First-principles data

Compound & Space group & Case & Theory & Remark & Work function Φ [eV] \\
\hline
BiCu & - & Ge-on-Bi substitution (GeBi) (11-fold site) in a sheet, 1 in 16 & optB88-vdW & doubtful & 3.94 \\
LaAuN & P4/nmm & (100) surface, 9.1 Å film & GGA-PBEsol & - & 3.01 \\
VHf2Te6 & C2/m & sheet, 2 layers & HSE06+D3(BJ) & - & 5.41 \\
AlAgZr & - & (100) film, about 11 Å thick & HISS & - & 3.73 \\
AlGaAu2Ca & - & (100) film, about 8 Å thick, with In for the outermost Al & HSEsol+SOC & - & 4.05 \\
In3Yb & - & (111) film, about 8 Å thick, with Sn for the outermost In & HSE & doubtful & 3.96 \\
SnNi2Pu2 & P4/mbm & (100) facet, 7.0 Å film & GGA-PBEsol & not the ground state & 3.03 \\
Sr2Ag2Ga & C2/c & (100) surface, 20.0 Å film & GGA-PBEsol & - & 2.46 \\
TiNbPdZn & P4mm & (110) surface, 5.9 Å film & HISS+SOC & - & 3.98 \\
RuUB4 & Cmmm & (010) facet, 9.3 Å film & r²SCAN & - & 3.13 \\
Au2SiTe4 & I-42m & (101) surface, 15.6 Å film & GGA-PBEsol & - & 4.88 \\
NiZrSi2 & Cmcm & (001) facet, 9.6 Å film & HSE & - & 4.53 \\
AlGa3Zr3 & - & (100) film, about 10 Å thick (on the ordered crystal's own axes) & r²SCAN & - & 3.77 \\
PtMo2Ti3 & P4/mmm & (110) facet, 6.7 Å film & r²SCAN+SOC & - & 4.46 \\
VW & Fd-3m & (110) surface, 8.7 Å film & r²SCAN & - & 4.87 \\
Ca5PdAu4 & P4/mmm & (110) surface, 7.5 Å film & GGA-PBEsol & - & 2.95 \\